Computed values

Compound, Space group, System, Functional, Remark, Result
MgRh6P4, P-6m2, r2SCAN structure, LAK, -, ⟨vF⟩ 3.29 ×10⁵ m/s
beta-Si₃N₄, P6₃/m, "Si_N–V_N pair, on the N site with 3 Si neighbours at a mean 1.74 Å and the N site with 3 Si neighbours at a mean 1.74 Å, net spin 1 μB at charge -1 and 0 μB at charge -2", r2SCAN, one charge is never the lowest (negative U); such values missed their lab check, "lattice relaxation energy in charge state -1, starting from the relaxed structure of charge state -2 0.76 eV; Huang–Rhys factor on the q = -1 potential energy surface, starting from the q = -2 structure 16; ħΩ (charge -1, -1/-2 configuration coordinate) 39 meV; lattice relaxation energy in charge state -2, starting from the relaxed structure of charge state -1 0.71 eV; Huang–Rhys factor on the q = -2 potential energy surface, starting from the q = -1 structure 15; ħΩ (charge -2, -1/-2 configuration coordinate) 38 meV"
CH₃O adlayer on the Si-terminated Mo₃Si(110) surface, -, 1.35 nm² cell, r²SCAN+rVV10//rev-vdW-DF2, not checked against measurements; the surface itself rearranges, "average formation energy ΔE_form per adsorbed species at 11.8 adsorbates/nm², with gaseous CH₄, H₂O and H₂ as references 0.81 eV"
a free-standing (100) film of 8 cation layers cut from tetragonal (P42/nmc) HfO2, -, "indexed on a 3.6 × 3.6 × 5.2 Å cell, with 1 × (O replaced by 2 Cl) on each face per 37 Å² cell", r²SCAN+rVV10, not checked against measurements; it may have no barrier to the lower form; only metastable; the k-mesh can miss a band edge, "mean electron affinity χ of the two faces, referenced to the bulk conduction band minimum 4.00 eV"
bare RuAl(110) surface, -, "surface Ru atom (bonded to 6 Al and 4 Ru, and to Mo of the adsorbate; 0.2 Å below the adsorbate-free surface's top heavy atom) beside reacted MoF6 (split into F5Mo (on Al and Ru) and F (on Al and Ru)), coverage 1.00 per nm²", RPBE ΔSCF on r²SCAN+rVV10 geometries, "its lab check passed, but had no case like this; other products may be lower", Ru 3d5/2 chemical shift referenced to the substrate's own Ru 3d5/2 line 0.79 eV
low-density amorphous structure of InGaZnO₄ at 5.53 grams per cubic centimetre, -, "O atom (neighbours Ga at 1.84 Å (which has 4 O), Zn at 1.85 Å (4 O), Zn at 1.96 Å (4 O); H at 2.24 Å; 2.24 Å from the defect) at interstitial H (charge 0; as H on metal; nearest metals Zn at 1.7 Å, Zn at 1.7 Å, Ga at 3.0 Å, Zn at 3.3 Å and In at 3.4 Å)", LAK on r²SCAN geometries, a learned potential made the glass; the structure isn't a minimum in HSE06; this form is never the stable one in HSE06, isotropic ¹⁷O hyperfine constant a_iso -67.0 MHz; oxygen-17 principal hyperfine parameter A of smallest magnitude -44.0 MHz; intermediate-magnitude principal value of the ¹⁷O hyperfine tensor -45.0 MHz; oxygen-17 principal hyperfine parameter A of largest magnitude -113 MHz
"HNMe2 adsorbed on Mo(110), with half a layer of O in threefold hollows (2×1)", -, "coverage 0.89 per nm², intact", r²SCAN+rVV10, not checked against measurements, "adsorption energy, defined as E(adsorbate/surface) − E(surface) − E(free adsorbate) -1.42 eV"
reaction Ti(C6H6)2(g) + Al(CH3)3(g) → TiAl(s) + 2 C6H6(g) + 3/4 C2H4(g) + 3/2 CH4(g), -, -, CCSD(T) with measured sublimation enthalpies and rev-vdW-DF2's formation energy of the solid, -, ΔrH(298 K) -0.79 eV
dissociation of adsorbed AlCl₂F into adsorbed AlClF and Cl on the Al/Ir-terminated IrAl(110) surface, -, -, r²SCAN+rVV10//rev-vdW-DF2, this method puts whole depositions too far uphill, "reaction energy relative to isolated adsorbed species, without coadsorbate interactions 0.06 eV"
zinc-blende InP, F-43m, "O on P's site, charge 0, spin 1/2, about Td symmetry, nucleus: P with 4 In at 2.56 Å, 10.22 Å from the atom with the most spin, mean of 4 alike", PBEsol on HSE06 geometries, -, net unpaired spin inside the atomic Voronoi polyhedron 0.001 electrons
hydrogenated amorphous silicon (a-Si:H) containing 10% hydrogen (H₁₂Si₁₀₈ supercell), -, "one H2O molecule, at one cell's lowest site, centred 2.31 Å from the nearest atom of the undisturbed glass, closest contact H to H 1.94 Å, at rest", r²SCAN+rVV10, "a learned potential made the glass; for the intact gas, which may also react with the glass", "highest harmonic normal-mode frequency of the gas species with the glass network fixed 3800 cm^-1; guest harm. vib. freq. (2nd highest, glass fixed) 3700 cm^-1; 3rd highest harmonic eigenfrequency of the guest with the glass immobilised 1580 cm^-1; 4th highest harmonic frequency of the guest (host atoms fixed) 280 cm^-1; 5th highest harmonic frequency of the guest (host atoms fixed) 260 cm^-1; 6th highest harmonic frequency of the guest (host atoms fixed) 190 cm^-1"
LuSi, Cmcm, Lu–Si vacancy pair, r²SCAN + transition-state theory with r²SCAN vibrations, this method missed its lab check on diffusion in compounds, "lg D of the migrating defect in the [001] direction (c axis), D in cm² s⁻¹, 300 °C -13.6"